First-principles data

AlAs₂Ga₂N (Imm2), uniaxially strained by +1.5% along [100] by M08-SO → calculated band-gap energy 2.66 eV
S₂Sc₂Te (Immm) by r2SCAN meta-GGA → lowest optical-branch frequency at the BZ center (negative for an imaginary mode) 54.81 1/cm, average ε∞ 8.695, n∞ (orientational average) 2.949
AlC₂Ti (P4/mmm) by SevenNet-0 (machine-learned potential) → elastic stiffness c44 115.6 GPa, ν_VRH 0.301, speed of sound (longitudinal, polycrystalline) 10.37 km/s, polycrystalline transverse sound velocity 5.527 km/s, θD from elastic constants 853.1 K
Al₂MgNi (Cmcm) by DFT-LDA → cell volume per atom 15.0 A^3/atom
O₆PbRuTe (P312) by PBEsol+DMFT → largest long-lived d-shell local moment in the paramagnetic state 1.685 Bohr magnetons, largest instantaneous d-shell moment m_inst 2.054 Bohr magnetons
orthorhombic iron diselenide, (010)-plane biaxial strain: +3%, cell clamped out of plane by HSE06 hybrid DFT → calculated Eg^dir 2.075 eV
Hf₃Zr (Pm3̄m) by SOGGA → density of electronic states g(E) within roughly 0.2 eV on either side of the Fermi level 1.452 states/eV per atom, average band velocity magnitude at EF 4.136 10⁵ m/s
TiTa3Nb4 (P4/mmm) by DFT (PBEsol) → lowest optical-branch frequency at the BZ center (negative for an imaginary mode) 87.69 1/cm, ρph(300 K) in the ab plane 30.52 micro-ohm cm, c-axis ρe-ph at room temperature 28.69 micro-ohm cm, total EPC strength λ 1.543, electronic mean free path ℓ at room temperature 1.681 nm